Simulation summary

Q: What does SevenNet-0 (machine-learned potential) give for hexagonal Co5In (P-62m, hexagonal)?
A: The volume is 12.5 Å^3/atom.

Q: What does optB86b-vdW give for rhombohedral ZnSiSe3 (R-3, rhombohedral)?
A: The harmonic mean of the directional hole effective masses is 0.357 m_e.